First-principles data

[r2SCAN+rVV10] Co2CaSi3 in #63: density = 4.75 g/cm3, energy relative to competing phases = 16 meV/atom, E_coh per atom = 4.97 eV atom⁻¹, total DOS at the Fermi energy = 0.31 per eV per atom
[DFT (r2SCAN)] AlSrSiN3 in #9: density = 4.18 g/cm3, energy relative to competing phases = 5 meV/atom, E_coh per atom = 5.54 eV atom⁻¹ [measured: AlSrSiN3 (orthorhombic, Cmc21): density 4.145 g/cm³ (calculated from X-ray cell)]
[DFT (r2SCAN)] Au3Pt2 in #166: density = 19.73 g/cm3, energy relative to competing phases = 16 meV/atom, E_coh per atom = 4.31 eV atom⁻¹, total DOS at the Fermi energy = 0.43 per eV per atom
[r2SCAN+rVV10] spinel MgEr2Se4: density = 5.91 g/cm3, energy relative to competing phases = 4 meV/atom
[r2SCAN+D4] Sb4Se3 in R-3m: density = 5.98 g/cm3, energy relative to competing phases = 24 meV/atom, total DOS at the Fermi energy = 0.07 per eV per atom
[DFT (r2SCAN)] In4Ti2N in #164, spin-paired calculation: density = 7.00 g/cm3, E_coh per atom = 4.01 eV atom⁻¹, total DOS at the Fermi energy = 0.473 per eV per atom
[DFT (r2SCAN)] Nb2Ti5O14 in #65: density = 4.73 g/cm3, energy relative to competing phases = 13 meV/atom, E_coh per atom = 6.79 eV atom⁻¹, total DOS at the Fermi energy = 0.34 per eV per atom
[DFT (r2SCAN)] Ag3AsSe4 in #31: density = 5.86 g/cm3, energy relative to competing phases = 25 meV/atom, E_coh per atom = 2.81 eV atom⁻¹
[r2SCAN+rVV10] Ag2SbTe3 in #71: density = 7.55 g/cm3, energy relative to competing phases = 22 meV/atom, E_coh per atom = 2.85 eV atom⁻¹, total DOS at the Fermi energy = 0.51 per eV per atom
[DFT (r2SCAN)] NbUC2 in #166: density = 11.30 g/cm3, energy relative to competing phases = -72 meV/atom, E_coh per atom = 7.33 eV atom⁻¹, total DOS at the Fermi energy = 0.73 per eV per atom
[r2SCAN+rVV10] In3Te2S2 in #12: density = 6.00 g/cm3, energy relative to competing phases = 74 meV/atom, E_coh per atom = 3.23 eV atom⁻¹, total DOS at the Fermi energy = 0.22 per eV per atom
[DFT (r2SCAN)] Nb15IrN16 in #42, spin-paired calculation: density = 8.74 g/cm3, E_coh per atom = 6.78 eV atom⁻¹, total DOS at the Fermi energy = 0.215 per eV per atom